Computed values

When LiLuPtGe (F-43m) (on the lattice of LiLuNiGe) is calculated with r²SCAN, the Poisson's ratio (Voigt–Reuss–Hill average) is 0.331, the longitudinal wave speed c_L in a polycrystal is 4.751 km s⁻¹, the polycrystalline shear wave velocity is 2.390 km s⁻¹ and the Debye temperature (elastic) is 326.2 K.
We ran HSE on VNaN2 (Fd-3m) and found that its Poisson's ratio (Voigt–Reuss–Hill average) is 0.413, its longitudinal wave speed c_L in a polycrystal is 7.680 km s⁻¹, its polycrystalline shear wave velocity is 2.950 km s⁻¹ and its Debye temperature (elastic) is 388.9 K.
When LuFeSi (P-62m) is calculated with GGA-PBEsol, the Poisson's ratio (Voigt–Reuss–Hill average) is 0.263, the longitudinal wave speed c_L in a polycrystal is 4.479 km s⁻¹, the polycrystalline shear wave velocity is 2.539 km s⁻¹ and the Debye temperature (elastic) is 334.8 K.
When ZrPbS3 (Pm-3m) is calculated with LDA, the Poisson's ratio (Voigt–Reuss–Hill average) is 0.341, the longitudinal wave speed c_L in a polycrystal is 4.849 km s⁻¹, the polycrystalline shear wave velocity is 2.383 km s⁻¹ and the Debye temperature (elastic) is 278.2 K.
When InCa (Pm-3m) (lattice fixed to that of CaLi) is calculated with HSE12s+SOC (remark: doubtful), the Poisson's ratio (Voigt–Reuss–Hill average) is 0.168.
When Ba2NaO6I (Fm-3m) is calculated with WC, the Poisson's ratio (Voigt–Reuss–Hill average) is 0.248, the longitudinal wave speed c_L in a polycrystal is 5.082 km s⁻¹, the polycrystalline shear wave velocity is 2.941 km s⁻¹ and the Debye temperature (elastic) is 396.7 K.
When Os2Sc (Fd-3m) is calculated with GGA-PBEsol, the Poisson's ratio (Voigt–Reuss–Hill average) is 0.409.
When Cd3MgO (Pm-3m) is calculated with GGA-PBEsol, the Poisson's ratio (Voigt–Reuss–Hill average) is 0.446.
When Cu7Rh (Fm-3m) is calculated with HSE, the Poisson's ratio (Voigt–Reuss–Hill average) is 0.351, the longitudinal wave speed c_L in a polycrystal is 4.730 km s⁻¹, the polycrystalline shear wave velocity is 2.264 km s⁻¹ and the Debye temperature (elastic) is 328.9 K.
We ran SG4 on AuNiNb6 (Pm-3) and found that its Poisson's ratio (Voigt–Reuss–Hill average) is 0.317, its longitudinal wave speed c_L in a polycrystal is 5.525 km s⁻¹, its polycrystalline shear wave velocity is 2.860 km s⁻¹ and its Debye temperature (elastic) is 373.4 K.
We ran rVV10 on VTiS2Se2 (P-3m1) and found that its Poisson's ratio (Voigt–Reuss–Hill average) is 0.227.
We ran r²SCAN on Sc2GeS4 (Fd-3m) (lattice fixed to that of Sc2GeSe4) and found that its Poisson's ratio (Voigt–Reuss–Hill average) is 0.414, its longitudinal wave speed c_L in a polycrystal is 4.199 km s⁻¹, its polycrystalline shear wave velocity is 1.607 km s⁻¹ and its Debye temperature (elastic) is 183.5 K.
Measurements on unstrained In3Lu (AuCu3 type, Pm-3m) find a Debye temperature of 151 K (single crystal, Bloch-Grüneisen fit to resistivity). When In3Lu (Pm-3m) (lattice fixed to that of NpIn3) is calculated with r²SCAN, the Poisson's ratio (Voigt–Reuss–Hill average) is 0.304, the longitudinal wave speed c_L in a polycrystal is 3.034 km s⁻¹, the polycrystalline shear wave velocity is 1.610 km s⁻¹ and the Debye temperature (elastic) is 183.7 K.
We ran BEEF-vdW on AlCr3 (Pm-3n) and found that its Poisson's ratio (Voigt–Reuss–Hill average) is 0.257, its longitudinal wave speed c_L in a polycrystal is 7.696 km s⁻¹, its polycrystalline shear wave velocity is 4.400 km s⁻¹ and its Debye temperature (elastic) is 633.4 K.
We ran HSE on Cs2TlRhCl6 (Fm-3m) and found that its Poisson's ratio (Voigt–Reuss–Hill average) is 0.300, its longitudinal wave speed c_L in a polycrystal is 2.787 km s⁻¹, its polycrystalline shear wave velocity is 1.489 km s⁻¹ and its Debye temperature (elastic) is 157.4 K.
Experiment gives LaAg (Pm-3m) a Debye temperature of 125 K (cubic, calorimetric). When CsCl-type LaAg (Pm-3m) is calculated with GGA-PBEsol, the Poisson's ratio (Voigt–Reuss–Hill average) is 0.403, the longitudinal wave speed c_L in a polycrystal is 3.073 km s⁻¹, the polycrystalline shear wave velocity is 1.239 km s⁻¹ and the Debye temperature (elastic) is 140.3 K.
When MnCaF6 (R-3) is calculated with r²SCAN (remark: doubtful: two programs disagree under PBEsol), the Poisson's ratio (Voigt–Reuss–Hill average) is 0.149.
We ran GGA-PBEsol on cubic Li2S and found that its Poisson's ratio (Voigt–Reuss–Hill average) is 0.187, its longitudinal wave speed c_L in a polycrystal is 7.197 km s⁻¹, its polycrystalline shear wave velocity is 4.467 km s⁻¹ and its Debye temperature (elastic) is 593.6 K.
We ran HSE on VNiSi (P-62m) (remark: not the ground state) and found that its Poisson's ratio (Voigt–Reuss–Hill average) is 0.238, its longitudinal wave speed c_L in a polycrystal is 7.489 km s⁻¹, its polycrystalline shear wave velocity is 4.391 km s⁻¹ and its Debye temperature (elastic) is 630.0 K.
We ran r²SCAN on Li3BiO4 (I-43m) and found that its Poisson's ratio (Voigt–Reuss–Hill average) is 0.268, its longitudinal wave speed c_L in a polycrystal is 5.114 km s⁻¹, its polycrystalline shear wave velocity is 2.881 km s⁻¹ and its Debye temperature (elastic) is 439.8 K.
We ran r²SCAN on CdSr3O4 (Pm-3m) and found that its Poisson's ratio (Voigt–Reuss–Hill average) is 0.252, its longitudinal wave speed c_L in a polycrystal is 5.692 km s⁻¹, its polycrystalline shear wave velocity is 3.279 km s⁻¹ and its Debye temperature (elastic) is 428.0 K.
When CuAgIrCo (Pmm2) is calculated with r²SCAN, the Poisson's ratio (Voigt–Reuss–Hill average) is 0.368, the longitudinal wave speed c_L in a polycrystal is 4.425 km s⁻¹, the polycrystalline shear wave velocity is 2.024 km s⁻¹ and the Debye temperature (elastic) is 283.2 K.
When rocksalt YSb (Fm-3m) is calculated with LDA, the Poisson's ratio (Voigt–Reuss–Hill average) is 0.263, the longitudinal wave speed c_L in a polycrystal is 4.504 km s⁻¹, the polycrystalline shear wave velocity is 2.555 km s⁻¹ and the Debye temperature (elastic) is 279.1 K.
Experimentally, LaCu5 (Haucke compound, P6/mmm) has a Debye temperature of 258.9 K (polycrystal, calorimetric, low-temperature calorimetry). We ran GGA-PBEsol on LaCu5 (F-43m) and found that its Poisson's ratio (Voigt–Reuss–Hill average) is 0.371, its longitudinal wave speed c_L in a polycrystal is 4.290 km s⁻¹, its polycrystalline shear wave velocity is 1.945 km s⁻¹ and its Debye temperature (elastic) is 266.0 K.
We ran WC on GaBa3O (Pm-3m) and found that its Poisson's ratio (Voigt–Reuss–Hill average) is 0.296, its longitudinal wave speed c_L in a polycrystal is 3.444 km s⁻¹, its polycrystalline shear wave velocity is 1.853 km s⁻¹ and its Debye temperature (elastic) is 196.5 K.
When Xe (Fm-3m) is calculated with rVV10, the Poisson's ratio (Voigt–Reuss–Hill average) is 0.281.
When LiTiRhSn (F-43m) is calculated with GGA-PBEsol, the Poisson's ratio (Voigt–Reuss–Hill average) is 0.295, the longitudinal wave speed c_L in a polycrystal is 5.473 km s⁻¹, the polycrystalline shear wave velocity is 2.950 km s⁻¹ and the Debye temperature (elastic) is 396.9 K.
We ran r²SCAN on cubic perovskite BaNbO3 (Pm-3m) (at 2 GPa) and found that its Poisson's ratio (Voigt–Reuss–Hill average) is 0.273, its longitudinal wave speed c_L in a polycrystal is 7.000 km s⁻¹, its polycrystalline shear wave velocity is 3.909 km s⁻¹ and its Debye temperature (elastic) is 542.4 K.
We ran GGA-PBEsol on V3W5 (Im-3m) and found that its Poisson's ratio (Voigt–Reuss–Hill average) is 0.318, its longitudinal wave speed c_L in a polycrystal is 5.358 km s⁻¹, its polycrystalline shear wave velocity is 2.770 km s⁻¹ and its Debye temperature (elastic) is 377.4 K.
We ran vdW-DF2 on InSc3O (Pm-3m) and found that its Poisson's ratio (Voigt–Reuss–Hill average) is 0.262, its longitudinal wave speed c_L in a polycrystal is 5.717 km s⁻¹, its polycrystalline shear wave velocity is 3.245 km s⁻¹ and its Debye temperature (elastic) is 404.9 K.
When LiHfRhPb (F-43m) is calculated with HSE, the Poisson's ratio (Voigt–Reuss–Hill average) is 0.295, the longitudinal wave speed c_L in a polycrystal is 4.225 km s⁻¹, the polycrystalline shear wave velocity is 2.276 km s⁻¹ and the Debye temperature (elastic) is 294.5 K.
We ran GGA-PBEsol on CdNiC6N6 (Fm-3m) and found that its Poisson's ratio (Voigt–Reuss–Hill average) is 0.393.